Simulation summary

Compound; Space group; Case; Method; Remark; Result
BaSeF; No. 12; (111) surface, outermost layer Se, subsurface F, from the bulk band edges; HSE06 hybrid DFT; -; ionisation energy 4.97 eV
C20H12FeN8Pd; No. 2; (001) surface, outermost layer C2N2, subsurface FePd, from the bulk band edges; r2SCAN+rVV10; -; conduction band minimum below the vacuum level 4.02 eV
Na2AgAs; No. 63; (100) surface, outermost layer Na, subsurface AgAs; r2SCAN meta-GGA; -; surface energy σ 0.40 J/m^2
PtGaO2; No. 166; (10-11) surface, outermost layer a half-occupied layer of Ga, subsurface O; r2SCAN meta-GGA; -; azimuthally averaged tensile surface stress 0.2 N/m
Sc2RuInC; P4/mmm; (110) surface, ending in 2 Sc over RuInC; r2SCAN meta-GGA; -; work function 3.32 eV
zirconium silicon sulfide (ZrSiS); No. 129; V_{S}[0] center, S-rich limit; r2SCAN meta-GGA; -; "unrelaxed defect formation energy 3.92 eV; change in total magnetic moment 0.0 μ_B"
dolomite (calcium magnesium dicarbonate); -; Li_{Mg} center; r2SCAN with HSE06 band edges; further charges may be stable; spectral width of the emission at T = 300 K (e⁻ capture, initial q = 0) 0.86 eV
C34H18O20Sr5; No. 2; -; r2SCAN+rVV10; -; "exfoliation energy normalised by in-plane area 13.6 meV/Å^2; layer exfoliation energy (ΔE_exf) 12 meV/atom; ionization potential (IP) of the isolated layer 5.83 eV; electron affinity of an isolated layer 1.91 eV"
YCu7O12; Im-3; (211) surface, ending in O over YCu (out of YCu3), O, O and O, from the bulk band edges; r2SCAN meta-GGA; -; ionisation energy 6.03 eV
cubic boron monoarsenide; -; V_{As} center; r2SCAN with HSE06 band edges; further charges may be stable; "(2−/3−) CTL above the VBM 1.79 eV; (2−/3−) CTL below the CBM 0.04 eV"
YAlC; Cmcm; (001) surface, ending in YAlC over YAlC; r2SCAN+rVV10; -; surface energy σ 1.44 J/m^2
tetragonal perovskite strontium hafnium oxide; -; (110) surface, outermost layer O, subsurface Hf2O2, from the bulk band edges; HSE06 hybrid DFT; -; conduction band minimum below the vacuum level 0.93 eV